compound  space group  system  theory  result  measured
AcO  F-43m, #216  -  r2SCAN+rVV10  formation energy -2.8 eV per atom  -
HfSn2  P6222  (10-11) surface  r2SCAN  surface energy 1.1 J/m²  -
Br2GeSb2  P-3m1, #164  -  r2SCAN+rVV10  volume 32 Å³ per atom  -
2H-tin disulfide  -  -  vdW-DF-cx  density 4.45 g/cm³; energy above competing phases -48 meV/atom  density = 4.5 g/cm³ (288 to 298 K)